## Fe8OsBe6Si9 (Cmmm), (100) surface, no spin
r2SCAN meta-GGA results
surface energy γ: 2.01 J/m^2

## tetragonal HfTaWB$_{2}$ (P4/mbm)
DFT (PBEsol) results
crystallographic density D$_{x}$: 15.01 g cm⁻³
energy relative to competing phases: 26 meV/atom
density of states at the Fermi energy: 0.24 per eV per atom

## hexagonal MoTeSe (P6$_{3}$mc)
r2SCAN+rVV10 results
bulk modulus K: 46 GPa

## rhombohedral SrAgAl$_{4}$Si$_{2}$ (R$\bar{3}$m)
r2SCAN meta-GGA results
crystallographic density D$_{x}$: 3.55 g cm⁻³
energy relative to competing phases: 11 meV/atom
cohesive energy: 3.77 eV per atom
density of states at the Fermi energy: 0.17 per eV per atom

## B3 AlSb, temperature: 100
Boltzmann equation in r2SCAN+rVV10 results
mean κ$_{lat}$ at T = 100 K obtained by solving the phonon Boltzmann equation with r2SCAN force constants: 226.29 W/m·K
smallest principal value of the lattice thermal conductivity tensor at 100 K from the Boltzmann transport equation with r²SCAN: 226.29 W/m·K
κ$_{ph}$ anisotropy ratio (max/min, 100 K, r2SCAN-BTE): 1.00
⟨Γ/ω⟩ (phonon BTE, r2SCAN, 100 K): 0.04 %
fractional contribution of intermode tunnelling to κ$_{ph}$ at T = 100 K from the phonon Boltzmann equation in r2SCAN: 0.48 %

## orthorhombic Sr$_{3}$AgCu$_{2}$O$_{6}$ (Cmcm), gap: own, wavelength: 589, thickness: 50
r2SCAN+U with independent particles and r2SCAN+U's gap, where absorption reaches 1 per μm results
remark: by direct transitions alone, 0.06 eV above the indirect gap
absorption onset (α = 1 μm⁻¹): 1.04 eV

## rhombohedral CuNb$_{2}$AsS$_{2}$ (R3m)
r2SCAN meta-GGA results
magnetization M: 0.00 Bohr magnetons per atom

## trigonal Rh$_{6}$Sn$_{5}$Bi (P31m)
r2SCAN meta-GGA results
average volume per atom: 19.6 Å^3/atom

## trigonal ZrS$_{2}$ (P$\bar{3}$m1)
vdW-DF-cx results
average volume per atom: 22.1 Å^3/atom

## monoclinic Ga$_{3}$Al$_{2}$As$_{5}$ (C2)
HSEsol results
average volume per atom: 22.4 Å^3/atom

## tetragonal BaAg$_{2}$SiTe$_{4}$(001) (I$\bar{4}$2m)
r2SCAN+rVV10 results
surface energy γ: 0.38 J/m^2

## triclinic Mg$_{3}$CdZn$_{4}$Si$_{6}$As$_{12}$S$_{2}$ (P1)
r2SCANh results
static dielectric constant ε$_{0}$: 10.6